Calculations on a surface In atom (bonded to 3 P, and to Cl of the adsorbate; 0.3 Å below the adsorbate-free surface's top heavy atom) beside the adsorbed product of the step MoO2Cl2 → MoO2Cl* + Cl* on bare (110) face of InP (coverage 0.68 × 10¹⁴ cm⁻²) with r2SCAN+rVV10 (remark: the product may have lower forms) yield a shortest In–P bond length of 2.50 Å, a longest In–P bond of 2.73 Å and an In–Cl bond length to the adsorbate of 2.38 Å.